DFT results

r2SCAN+rVV10 predicts that Li$_{8}$PtN$_{2}$ in P6/mmm, no. 191 has a heat of formation of -0.35 eV per atom.
r²SCAN predicts that Be(ClO$_{2}$)$_{2}$ in C2, no. 5 has a heat of formation of -0.53 eV per atom.
r²SCAN gives YAlSi in Cmcm, no. 63 a heat of formation of -0.67 eV per atom.
r2SCAN+U predicts that NiCo$_{2}$TeO$_{6}$ in R-3, no. 148 has a heat of formation of -1.24 eV per atom.
r2SCAN+rVV10 gives KPt$_{2}$Se$_{3}$ in R-3m, no. 166 a heat of formation of -0.72 eV per atom.
r²SCAN predicts that NbOCl$_{3}$·H$_{2}$O in P2$_{1}$, no. 4 has a heat of formation of -1.61 eV per atom.
r²SCAN gives Na$_{2}$TaSbO$_{6}$ in P2$_{1}$/m, no. 11 a heat of formation of -2.33 eV per atom.
r²SCAN gives Rh$_{2}$BeGe in Fm-3m, no. 225 a heat of formation of -0.59 eV per atom.